compound, symmetry, method, result, measured
AlB2N3, P3m1, LDA, volume 7.2 Å³ per atom, -
cubic Li2S, -, r²SCAN, enthalpy of formation -1.54 eV per atom, formation enthalpy = -441.4 kJ/mol (298.15 K)